According to r2SCAN+rVV10, the band of the O-H stretch of weakly hydrogen-bonded OH bonded to Hf and Si (one mode per cell) at the reacting site after the step In-O-H* + HfCl4 → In-O-HfCl3* + HCl (earlier: InMe3 binds at O-H and loses Me as CH4, then H2O replaces the grafted group's Me with OH, releasing CH4 (twice)) on α-cristobalite SiO2(101) with 4.9 single silanols per nm² (1.6 nm² cell) (remark: the product may have lower forms) has an average bond length for the stretching mode of 0.980 Å, a Cartesian interatomic force constant along the bond of 41.8 eV/Å² and a hydrogen-to-oxygen distance in the hydrogen bond of 2.33 Å.
According to PBEsol, the band of the symmetric Si-C stretch of CH3 bonded to Si (one mode per cell) at the reacting site after the step N-H* + SiMe3(NMe2) → N-SiMe3* + HNMe2 on a-Si3N4 surface (4.3 NH2 nm⁻², 4.3 NH nm⁻²) (1.2 nm² supercell) (remark: one small patch, and a learned potential made the glass; the product may have lower forms) has an average bond length for the stretching mode of 1.878 Å.
At the r2SCAN+rVV10 level, the band of the O-H stretch of hydrogen-bonded OH bonded to two Zn (one mode per cell) at the reacting site after the step O-HfCl3* + H2O → O-HfCl2(OH)* + HCl (earlier: HfCl4 binds at O-H and loses Cl as HCl) on a-InGaZnO4 terminated by OH at an areal density of 6.9 nm⁻² (1.2 nm² supercell) (remark: one small patch, and a learned potential made the glass; other bonds also changed, which the equation doesn't show; the product may have lower forms) shows an average bond length for the stretching mode of 0.975 Å, a Cartesian interatomic force constant along the bond of 43.7 eV/Å² and a hydrogen-to-oxygen distance in the hydrogen bond of 1.98 Å.
At the r2SCAN+rVV10 level, the band of the Si-O stretch of OH bonded to Si (3 modes per cell) at the reacting site before the step O-H* + HfCl4 → O-HfCl3* + HCl on silicon (100)-(2×1) surface with one OH group and one hydrogen atom per dimer and the groups lined up on one side of the row (1.2 nm² supercell) shows an average bond length for the stretching mode of 1.667 Å and a Cartesian interatomic force constant along the bond of 23.4 eV/Å².